First-principles data

When the CsCl-type RuAl Σ3 (111)[1-10] symmetric tilt boundary with Ag replacing Ru (boundary loaded with 1.62 solute atoms per nm²) is calculated with r2SCAN (remark: the solute's site lies off the boundary plane), the smallest distance between an silver atom and any aluminum atom is 2.66 Å, the smallest distance between an silver atom and any ruthenium atom is 2.91 Å, the Bader partial charge on the Ag solute is -0.86 e and the GB expansion along the plane normal, referenced to the clean GB is 0.04 Å.